Computed values

Compound	Space group	Theory	Remark	Result
Ca2AlRuO6	P4/mmm	r²SCAN	-	electron DOS mass mde 7.7 m₀; effective density of states for electrons at T = 300 K 5.4e+20 cm^-3; energy separation to the next conduction band of the same spin 0.00 eV; effective mass (holes) 1.3 m₀; density of states effective mass of holes 6.9 m₀; 300 K effective density of valence-band states NV 4.6e+20 cm^-3
AlIr5Zr2	Pbam, No. 55	r²SCAN	-	Vzz at the Zr nucleus 1.39 ×10²¹ V/m²; zirconium electric field gradient (EFG) asymmetry parameter 0.57; magnitude of the Zr quadrupole coupling constant 5.91 MHz; maximum zirconium nuclear quadrupole resonance (NQR) frequency 1.68 MHz; Vzz at the Al nucleus -1.77 ×10²¹ V/m²; aluminum electric field gradient (EFG) asymmetry parameter 0.62
LaTeCl	Pnma, No. 62	r2SCAN+rVV10	-	Bader partial charge averaged over La sites 1.88 e; Bader partial charge averaged over Te sites -1.10 e; Bader partial charge averaged over Cl sites -0.78 e
Na2U2HfS6	C2/m	r²SCAN	-	net magnetic moment μ 0.55 μB/atom
SnAu2Er2	P4_2/mnm, No. 136	r²SCAN	metallic, and in good metals electrons carry most of the heat	bulk/shear modulus ratio 2.27; compressional wave velocity 3.43 km/s; vt 1.81 km/s; average speed of sound 2.02 km/s; Debye temperature (ΘD) 213 K; minimum lattice thermal conductivity 0.49 W/m·K
PtNiMgSc	F-43m, No. 216	r²SCAN	-	electronic density of states N(EF) with SO coupling 0.58 per eV per atom; cohesive energy including spin-orbit coupling 4.59 eV per atom
LaSr2RbBr8	P2/m, No. 10	r²SCAN	-	non-SOC r2SCAN band gap 3.91 eV
RuMn	Pnma, No. 62	r²SCAN	-	average on-site plus induced spin moment μs per Mn 2.54 Bohr magnetons